| Compound | Space group | Case | Method | Remark | Q_Bader(K), q = +1 [e] | Q_Bader(K), q = -1 [e] | Q_Bader(K), q = -3 [e] |
|---|---|---|---|---|---|---|---|
| ordered Hf0.5Zr0.5O2 | P-1 | K_Zr defect, atomically ordered alloy | DFT (r2SCAN) | this charge state isn't settled | 0.83 | 0.80 | 0.78 |